DFT results

formula & space group & system & method & remark & result \\
\hline
dissociative (e,2e) reaction of gas-phase CHFCl leading to neutral CFCl and the H⁺ ion & - & - & B2GP-PLYP-D3(BJ)//ωB97X-D3(BJ) & not checked against measurements & thermochemical threshold energy at 0 K 16.85 eV \\
N-for-O substitution in amorphous In-Zn oxide with 2 In to every 1 Zn & - & O site, d(In–O) = 2.04, 2.05, 2.11 Å in the defect-free cell, E$_F$ = E$_{CBM}$, chemical potentials from ½N$_2$ and ½O$_2$ & r2SCAN & a learned potential made the glass; not checked against measurements, and a related check on crystals missed; one site in one model & formation energy (charge -1) 4.59 eV \\
gaseous ZrH2F & - & name: fluorodihydridozirconium & ωB97M-V//ωB97X-D3(BJ) & not checked against measurements & vertical ionization energy 7.81 eV; adiabatic ionization energy 7.51 eV; vertical electron affinity 0.57 eV \\
Ge-doped m-ZrO$_2$ (P21/c), 6.25 cat% Ge & - & Zr$_{30}$Ge$_2$O$_{64}$ SQS supercell, one configuration, matched to the polar phase's (001) plane at +2% biaxial strain, own lowest-energy orientation & PBEsol & not checked against measurements & shortest edge of the pseudocubic cell 5.111 Å; middle edge of the pseudocubic cell 5.133 Å; longest edge of the pseudocubic cell 5.385 Å \\
α-cristobalite SiO2(101) with 4.9 single silanols per nm² & - & reaction O-Hf(C5H5)(NMe2)(OH)* + H2O → O-Hf(C5H5)(OH)2* + HNMe2 (co-reactant's ligand exchange; following O-H* + HfCp(NMe2)3 → O-Hf(C5H5)(NMe2)2* + HNMe2 and then O-Hf(C5H5)(NMe2)2* + H2O → O-Hf(C5H5)(NMe2)(OH)* + HNMe2; the grafted Hf is bonded to one O of the surface), 1.63 nm² cell & r²SCAN+rVV10 & not checked against measurements & adsorption energy before reaction (negative if bound) -0.77 eV; reaction energy (from the separated reactants to the separated products) -0.58 eV; reaction energy (from the separated reactants to the adsorbed products, before desorption) -1.42 eV; desorption energy of the gaseous product 0.84 eV \\
LiTaO$_3$ (space group R3c), 180° domain boundary on (10$\bar{1}$0) & - & X wall, +2% biaxial strain perpendicular to the polar axis & r²SCAN+rVV10 & not checked against measurements & change in polarization across the wall 112.9 μC/cm²; expansion across the wall 1 pm; largest Bloch-like polar displacement in the wall 0.000 Å \\
the reaction MoF6* + H* → MoF5* + HF* on Mo(110) precovered with 10.7 H per nm² & - & 1.12 nm² cell & r²SCAN+rVV10//rev-vdW-DF2 & the same calculation in rev-vdW-DF2 missed its lab check on clean surfaces' barriers; a bond is so stretched that an adsorbate may be little more than its pieces; an adsorbed state may be short-lived; a ligand has nearly left the adsorbed molecule & activation barrier from the separately adsorbed reactants 1.29 eV \\
zinc-blende AlP & F$\bar{4}$3m & C at the Al position, q = +1, n$_{def}$ = 1 × 10²⁰ cm⁻³, no scattering by free carriers & HSE06 (partly with r²SCAN force constants) + T-matrix and Boltzmann transport & the same calculation in r2SCAN missed its lab check on dopants that give free carriers & mean phonon-defect scattering rate from the mass change alone (1 THz) 0.010 ns⁻¹; mean phonon-defect scattering rate from the mass change alone (1.5 THz) 0.055 ns⁻¹; mean phonon-defect scattering rate from the mass change alone (2 THz) 0.19 ns⁻¹; mean phonon-defect scattering rate from the mass change alone (3 THz) 1.3 ns⁻¹; mean phonon-defect scattering rate from the mass change alone (4 THz) 7.0 ns⁻¹; mean phonon-defect scattering rate from the mass change alone (6 THz) 30 ns⁻¹ \\
baddeleyite-type HfO$_2$ & - & Hg at the Hf position, total magnetic moment 1 μB for q = -3 and 0 μB for q = -4, metastable configuration at q = -3 & r2SCAN & one charge is never the lowest (negative U); it has rearranged away from the named sites; this method missed its lab check & transition level above valence band (-3/-4) 3.04 eV; transition level below conduction band (-3/-4) 1.54 eV \\
α-Al$_2$O$_3$(0001), hydroxylated, 15.3 bridging OH groups/nm² & - & reaction O-H* + SiMe3(NEt2) → O-SiMe3* + HNEt2 (first ligand exchange), cell cross-section 1.37 nm² parallel to the surface & r²SCAN+rVV10 & not checked against measurements & adsorption energy before reaction (negative if bound) -0.80 eV; reaction energy (from the separated reactants to the separated products) -0.57 eV; reaction energy (from the separated reactants to the separated products, at the best site found) -0.66 eV; reaction energy (from the separated reactants to the adsorbed products, before desorption) -1.04 eV; desorption energy of the gaseous product 0.47 eV \\
bare TiN(100) & - & reaction [C5H7O2]* + Mo(PhEt)2 → [C5H7O2]Mo(PhEt)* + PhEt (Mo(PhEt)2 = bis(ethylbenzene)molybdenum) at a full inhibitor layer of acetylacetone (enol) (bound by Hacac → C5H7O2* + ½ H2; 3.4 per nm²), less one molecule per cell,, 1.78 nm² cell & rev-vdW-DF2//r²SCAN+rVV10 & not checked against measurements & reaction energy (from the separated reactants to the adsorbed products) 0.37 eV; reaction energy (from the separated reactants to the separated products) 0.77 eV \\
the gas-phase dissociative electron attachment e⁻ + Mg(EtCp) → Mg + EtCp⁻ & - & - & B2GP-PLYP-D3(BJ)//ωB97X-D3(BJ) & not checked against measurements & thermochemical threshold energy at 0 K 0.17 eV \\
Cu & Fm$\bar{3}$m & [100] tensile test under a steady hydrostatic tensile preload of 2 GPa, otherwise free to deform, stress and strain zeroed after preloading & r2SCAN & past the first instability in r2SCAN & transverse strain (along [010], at 12.5% tensile strain) -3.8 %; transverse strain (along [010], at 15% tensile strain) -4.2 %; transverse strain (along [010], at 17.5% tensile strain) -4.6 %; transverse strain (along [010], at 20% tensile strain) -4.9 %; transverse strain (along [010], at 22.5% tensile strain) -5.2 %; transverse strain (along [010], at 25% tensile strain) -5.5 % \\
dissociation of adsorbed CoH(PF$_3$)$_2$ into adsorbed CoH(PF$_3$) and PF$_3$ on the Si-terminated CoSi$_2$(111) surface & - & - & harmonic transition-state theory on r²SCAN+rVV10//rev-vdW-DF2 & the same calculation in rev-vdW-DF2 missed its lab check on barriers & log10 of the forward rate constant in s⁻¹ (200 °C) 4.8; log10 of the forward rate constant in s⁻¹ (300 °C) 6.1; log10 of the forward rate constant in s⁻¹ (400 °C) 7.1; log10 of the backward rate constant in s⁻¹ (300 °C, per site at unit coverages) -2.2 \\
MoS$_2$ (monolayer) & - & one impact of a neutral 15 eV Ar atom, normal incidence, aimed 0.1 Å from the center of the widest gap in the top layer, impact parameters 1.73 and 1.87 Å to two top-layer S atoms, slab temperature 0 K, depth measured from the topmost host atom (negative above it) & r²SCAN molecular dynamics & one trajectory, not a mean & kinetic energy of the projectile (at 1.3 fs) 15.02 eV; kinetic energy of the projectile (at 8.9 fs) 14.87 eV; kinetic energy of the projectile (at 16.7 fs) 13.88 eV; kinetic energy of the projectile (at 25 fs) 10.33 eV; kinetic energy of the projectile (at 33.2 fs) 5.00 eV; kinetic energy of the projectile (at 39 fs) 2.24 eV \\
gas-phase reaction MoCl5 + Si(OSiH3)3 → MoCl4 + SiCl(OSiH3)3 & - & second reactant: a molecular model of an E′ centre, which is a threefold Si with an unpaired electron; surface modeled: silica & ωB97X-D3(BJ) & - & Hirshfeld charge on the Mo in the first product 0.61 e; Si-Cl distance (new bond in the second product) 2.06 Å; Si-Cl Mayer bond order (new bond in the second product) 1.12; Hirshfeld charge on the Si at the reaction site in the second product 0.57 e \\